[phonons alone in r²SCAN, at 300 K] Sc2TiB4S (space group P-6m2, hexagonal), spin-orbit: if heavy: ρph(300 K) = 15.30 uOhm cm, conduction-electron mean free path at 300 K calculated with r2SCAN plus any correction for spin-orbit interaction = 10.9 nm
[phonons alone in r²SCAN, at 300 K] V2MoC3 (space group P63/mmc, hexagonal), spin-orbit: if heavy: ρph(300 K) = 21.96 uOhm cm, conduction-electron mean free path at 300 K calculated with r2SCAN plus any correction for spin-orbit interaction = 9.0 nm
[phonons alone in r²SCAN, at 300 K] Nb2GaC MAX phase (space group P63/mmc), spin-orbit: if heavy: ρph(300 K) = 23.87 uOhm cm, conduction-electron mean free path at 300 K calculated with r2SCAN plus any correction for spin-orbit interaction = 6.0 nm
[phonons alone in r²SCAN, at 300 K] Zr2InC (space group R-3m, rhombohedral), spin-orbit: if heavy: ρph(300 K) = 15.63 uOhm cm, conduction-electron mean free path at 300 K calculated with r2SCAN plus any correction for spin-orbit interaction = 13.2 nm